Task: estimate the LC-ωPBE-D3(BJ)/SMD//B3LYP-D4 result for the reaction of H$_{3}$PO$_{4}$ with GeH$_{2}$(OH)–SeGeH$_{3}$ (model compound for GeSe) that cleaves the Ge–Se linkage in aqueous solution (3 additional explicit water molecules, 1 M etchant, direct pathway without adduct formation) (remark: this method missed its lab check; the change with temperature is unreliable; rough, as its top isn't a saddle).
Answer: per-bond log10 TST rate (rate in s⁻¹) for 1 M etchant at T = 80 °C -0.8 and per-bond log10 TST rate (rate in s⁻¹) for 1 M etchant at T = 160 °C -0.3